r²SCAN+rVV10 predicts that a surface Cu atom (bonded to 9 Cu, and to O of the adsorbate; 0.1 Å above the adsorbate-free surface's top heavy atom; one of 2 alike) beside the adsorbed product of the step MoO2Cl2 → MoO2Cl* + Cl* on adsorbate-free Cu (111) facet (adsorbed at a surface density of 1.14 × 10¹⁴ per cm²) (remark: the product may have lower forms) has a smallest bond length d(Cu–Cu) of 2.49 angstrom, a maximum Cu–Cu bond length of 2.61 angstrom and a bond length between surface Cu and adsorbate O of 2.08 angstrom.